Simulation summary

1. Th₂N₂Se (space group P3̄m1, No. 164): r²SCAN shifted to the HSE06 gap refractive index at 589 nm (across c) 2.78, refractive index at 589 nm (along c) 2.81
2. VCsF₅ (space group C2/c, No. 15): r²SCAN+U shifted to the HSE06 gap refractive index at 589 nm (along c) 1.53, refractive index at 589 nm (perpendicular to the bc plane) 1.57, refractive index at 589 nm (along b) 1.57
3. CdGeAsP (space group Cc, No. 9): r²SCAN shifted to the HSE06 gap refractive index at 589 nm (at 13° from a) 4.20, refractive index at 589 nm (along b) 4.23, refractive index at 589 nm (at 24° from c) 4.39
4. Sn₂CoO₅ (space group Cmcm, No. 63): r²SCAN+U shifted to the HSE06 gap refractive index at 589 nm (along a) 1.93, refractive index at 589 nm (along b) 1.99, refractive index at 589 nm (along c) 1.99
5. CdPrSbO (space group P4/nmm, No. 129): r²SCAN shifted to the HSE06 gap refractive index at 589 nm (across c) 4.18, refractive index at 589 nm (along c) 3.81
6. TlCsIBr (space group R3m, No. 160): r²SCAN shifted to the HSE06 gap + SOC refractive index at 589 nm (across c) 2.04, refractive index at 589 nm (along c) 2.06
7. ordered Cd₀.₅Zn₀.₅O (space group Pmn2₁, No. 31): r²SCAN shifted to the HSE06 gap refractive index at 589 nm (along a) 2.22, refractive index at 589 nm (along b) 2.26, refractive index at 589 nm (along c) 2.21
8. C₁₉H₁₁Cl₂MnN₃ (space group P1̄, No. 2): r²SCAN+rVV10 shifted to the HSE06 gap refractive index at 589 nm (at 26° from a) 1.59, refractive index at 589 nm (at 10° from b) 2.13, refractive index at 589 nm (at 32° from c) 2.29
9. CuZnS₂O₈ (space group C2/m, No. 12): r²SCAN shifted to the HSE06 gap refractive index at 589 nm (at 11° from b) 1.71, refractive index at 589 nm (at 26° from c) 1.72, refractive index at 589 nm (at 26° from a) 1.78
10. Ra2PtH4 (space group I4/mmm): r²SCAN shifted to the HSE06 gap refractive index at 589 nm (across c) 3.00, refractive index at 589 nm (along c) 2.47
11. CoNa₄O₄ (space group P1̄, No. 2): r²SCAN+U shifted to the HSE06 gap refractive index at 589 nm (at 53° from c) 1.85, refractive index at 589 nm (at 29° from b) 1.89, refractive index at 589 nm (at 35° from a) 1.91
12. ZnPbNa₂F₈ (space group Cmmm, No. 65): r²SCAN shifted to the HSE06 gap refractive index at 589 nm (along a) 1.49, refractive index at 589 nm (along b) 1.45, refractive index at 589 nm (along c) 1.52
13. KPbYBr6 (space group P-31c): r²SCAN+rVV10 shifted to the HSE06 gap refractive index at 589 nm (across c) 1.95, refractive index at 589 nm (along c) 1.89
14. TlH₄Cl (space group C2/m, No. 12): r²SCAN shifted to the HSE06 gap + SOC refractive index at 589 nm (nearly perpendicular to the bc plane) 1.71, refractive index at 589 nm (along b) 2.01, refractive index at 589 nm (at 7° from c) 2.05
15. MoPdSr₂O₆ (space group C2/m, No. 12): r²SCAN shifted to the HSE06 gap refractive index at 589 nm (at 7° from a) 2.33, refractive index at 589 nm (along b) 2.62, refractive index at 589 nm (nearly perpendicular to the ab plane) 2.65
16. MgBi₂O₄ (space group P4₂/mbc, No. 135): r²SCAN shifted to the HSE06 gap refractive index at 589 nm (across c) 2.23, refractive index at 589 nm (along c) 2.20
17. MnP3O9 (space group P212121): r²SCAN+U shifted to the HSE06 gap refractive index at 589 nm (along a) 1.73, refractive index at 589 nm (along b) 1.74, refractive index at 589 nm (along c) 1.64
18. BiY₃Li₄S₈ (space group R3̄m, No. 166): r²SCAN shifted to the HSE06 gap refractive index at 589 nm (across c) 2.64, refractive index at 589 nm (along c) 2.51
19. VErO₃ (space group Pnma, No. 62): r²SCAN+U shifted to the HSE06 gap refractive index at 589 nm (along a) 2.22, refractive index at 589 nm (along b) 2.17, refractive index at 589 nm (along c) 2.14
20. UCs₆O₆ (space group R3̄, No. 148): r²SCAN+rVV10 shifted to the HSE06 gap refractive index at 589 nm (across c) 1.92, refractive index at 589 nm (along c) 1.90
21. ThCuKSe₂S (space group Cmcm, No. 63): r²SCAN+rVV10 shifted to the HSE06 gap refractive index at 589 nm (along a) 2.68, refractive index at 589 nm (along b) 2.44, refractive index at 589 nm (along c) 2.66
22. Fe₃Sr₂O₃S₂ (space group Pbam, No. 55): r²SCAN shifted to the HSE06 gap refractive index at 589 nm (along a) 2.44, refractive index at 589 nm (along b) 2.40, refractive index at 589 nm (along c) 2.39
23. Mn4OF6 (space group P42/nmc): r²SCAN+U shifted to the HSE06 gap refractive index at 589 nm (across c) 1.64, refractive index at 589 nm (along c) 1.63
24. PaOTeI (space group R3m, No. 160): r²SCAN+rVV10 shifted to the HSE06 gap refractive index at 589 nm (across c) 3.25, refractive index at 589 nm (along c) 3.45
25. AgMg3(CO3)4 (space group C2): r²SCAN shifted to the HSE06 gap refractive index at 589 nm (along a) 0.74, refractive index at 589 nm (perpendicular to the ab plane) 1.54, refractive index at 589 nm (along b) 1.69
26. CdSrSbBr (space group R3̄m, No. 166): r²SCAN+rVV10 shifted to the HSE06 gap refractive index at 589 nm (across c) 3.37, refractive index at 589 nm (along c) 2.96
27. CrLi₃F₆ (space group C2/c, No. 15): r²SCAN+U shifted to the HSE06 gap refractive index at 589 nm (at 13° from a) 1.45, refractive index at 589 nm (at 18° from c) 1.47, refractive index at 589 nm (along b) 1.47
28. gadolinium pyrogermanate (space group P1, No. 1): r²SCAN shifted to the HSE06 gap refractive index at 589 nm (at 34° from b) 1.89, refractive index at 589 nm (at 41° from c) 1.90, refractive index at 589 nm (at 40° from a) 1.92
29. OsNa₃O₄ (space group P2/c, No. 13): r²SCAN shifted to the HSE06 gap refractive index at 589 nm (nearly perpendicular to the bc plane) 2.04, refractive index at 589 nm (along b) 2.23, refractive index at 589 nm (at 5° from c) 2.37
30. C₉H₆BrClS (space group P2₁/c, No. 14): r²SCAN+rVV10 shifted to the HSE06 gap refractive index at 589 nm (perpendicular to the ab plane) 1.88, refractive index at 589 nm (along b) 1.92, refractive index at 589 nm (along a) 2.19
31. HfIn₃F₇ (space group Cm, No. 8): r²SCAN shifted to the HSE06 gap refractive index at 589 nm (nearly perpendicular to the bc plane) 1.87, refractive index at 589 nm (along b) 1.99, refractive index at 589 nm (at 8° from c) 2.05
32. (NH4)2S5 (space group P21/c): r²SCAN+rVV10 shifted to the HSE06 gap refractive index at 589 nm (along b) 2.06, refractive index at 589 nm (at 16° from a) 2.14, refractive index at 589 nm (at 31° from c) 2.31